Simulation summary

orthorhombic P (No. 64) by optB86b-vdW -> density of states within about 0.2 eV of the Fermi level 0.027 states/eV per atom
hexagonal NbW2CN2 (No. 187) by DFT (PBEsol) -> density of states within about 0.2 eV of the Fermi level 0.288 states/eV per atom